Simulation summary

| Compound | Symmetry | System | Theory | Thermopower S with 1e+18 carriers/cm³ at room temperature [uV/K] | Thermopower S with 1e+19 carriers/cm³ at room temperature [uV/K] | Thermopower S with 1e+20 carriers/cm³ at room temperature [uV/K] | Thermopower S with 1e+21 carriers/cm³ at room temperature [uV/K] |
|---|---|---|---|---|---|---|---|
| barium platinum hafnium oxide (Ba2PtHfO6) | Fm-3m | CB electrons | HSE06 + spin-orbit coupling | -641 | -443 | -247 | -81 |